We ran r2SCAN+rVV10 on a shorted MIM capacitor with a wurtzite AlN(0001) dielectric and Cu(001) electrodes (8 cation planes thick, fcc Cu strained to fit the film, abrupt single-domain model, at the interface that the polarization points away from) (remark: not checked against measurements; the electrode is strained by up to 6.4%) and found that its areal density of N(film)–Cu(electrode) contacts is 14.4 per nm², its shortest contact distance between film N and electrode Cu atoms is 1.93 angstrom, its ⟨d⟩ of N(film)–Cu(electrode) contacts is 2.03 angstrom, its areal density of Al(film)–Cu(electrode) contacts is 24.0 per nm², its shortest contact distance between film Al and electrode Cu atoms is 2.62 angstrom and its ⟨d⟩ of Al(film)–Cu(electrode) contacts is 2.87 angstrom.